DFT results

bare (111)-oriented platinum surface, surface Pt atom (bonded to 9 Pt, and to Ge of the adsorbate; 0.1 Å above the adsorbate-free surface's top heavy atom) beside the adsorbed product of the step GeH4 → GeH3* + H*, adsorption density 0.94 nm⁻² | r2SCAN on r2SCAN+rVV10 geometries (remark: the program warned about the relaxation's electronic state; the product may have lower forms) | ground-state partial charge on Pt from Bader analysis -0.25 e | Bader charge of Pt with the core hole (hole charge included) -0.19 e